Computed values

| formula | symmetry | case | method | remark | result |
|---|---|---|---|---|---|
| Nb3InN4 | Pm-3m | - | MACE-MPA-0 (machine-learned potential) | - | volume 11.5 Å³/atom |
| ScB$_2$P$_3$ | No. 63 | on the lattice of AlB2P3 | rev-vdW-DF2 | - | calculated smallest direct gap 0.634 eV |
| MnPd2Al | I4/mmm | - | PBEsol | not the ground state | energy of formation -0.55 eV/atom |
| NaBiTi$_2$O$_6$ | No. 12 | - | LDA | doubtful: it includes the strain energy of another functional's geometry | energy relative to the P4/mmm structure 44.31 meV/atom |
| SnSi$_3$ | No. 156 | +2.4% uniaxial strain along [1-100] | r²SCAN | - | energy relative to the unstrained cell 5.667 meV/atom; uniaxial stress, positive in tension 3.170 GPa |
| In$_2$NAs | No. 156 | - | PBE | - | lowest optical phonon at the zone centre (negative if imaginary) 32.00 cm⁻¹ |
| LaNiSi2 | Cmcm | - | SevenNet-0 (machine-learned potential) | - | volume 18.1 Å³/atom |
| L21 AuAgZn$_2$ | - | +0.8% biaxial strain in the (001) plane | PBE | - | density of states within about 0.2 eV of the Fermi level 0.234 states/eV per atom; mean Fermi velocity 14.35 10⁵ m/s; mean in-plane stress, positive in tension -0.199 GPa |